Calculated properties

amorphous InGaZnO$_{4}$ network, reaction Zn-O + H2O → Zn-OH + H-O of one molecule with one Zn-O bond, at one 1.97 Å bond picked for a low transition state, with the attacked Zn bonded to 4 O, and the leaving O to 2 Zn and 2 In at angles of 84°, 113° and 166° to the bond by r2SCAN on r2SCAN+rVV10 geometries (remark: barely checked against measurements; a learned potential made the glass; other bonds change too; probably about 0.2 eV too low, to judge by coupled cluster on molecules; the search is unsure in glasses with a metal; includes the molecule's move from another atom, where it may react more easily; the attacked bond doesn't fully break) => barrier height from the molecule's lowest-energy configuration adjacent to the bond 0.28 eV